According to r2SCAN+rVV10, InAlAsSb (space group R3m) has a DOS within ~0.2 eV of EF of 0.438 states/eV per atom.
At the GGA-PBEsol level, Sn2PbSi5 (space group Cmm2) (+2% biaxial strain in the (001) plane, other dimensions held) shows a DOS within ~0.2 eV of EF of 0.084 states/eV per atom, a ΔE vs. the undeformed cell of 8.549 meV per atom and a mean biaxial stress (tension positive) of 2.624 GPa.
At the GGA-PBE level, Ag₃CuIn₂Sn₂ (space group Pm) ((100) biaxial strain, ε = +0.8%) shows a DOS within ~0.2 eV of EF of 0.391 states/eV per atom and a mean biaxial stress (tension positive) of 0.445 GPa.
At the r²SCAN level, BaNi₂AsSb (space group I4mm) shows a DOS within ~0.2 eV of EF of 0.654 states/eV per atom.